Computed values

Compound & System & Functional & Remark & Most stable charge state over the full Si bandgap [e] \\
\hline
regular Si-Si bond near the interface of SiO2 on Si(001) under 1.5% biaxial compression & Δz = 1.5 Å into Si from interface 1, bonded to 1 O, 3 Si & DFT-HSE06 & one site in one model; shallow levels aren't counted; a lower state of another sort isn't counted & 0.00 \\
N-vacancy defect near the interface between Si3N4 and Si(001) & at a depth of 1.6 Å in amorphous Si3N4 from interface 2, 3-fold coordinated by Si & HISS & one site in one model; shallow levels aren't counted & 1 \\
Si dangling bond (backed by two N and one O) with added Cl near the interface of Si4O5N2 on Si(001) & distance from interface 1 into the amorphous Si4O5N2: 1.9 Å & DFT-HSE06 & one site in one model; shallow levels aren't counted; a lower structure may be missing & 0.00 \\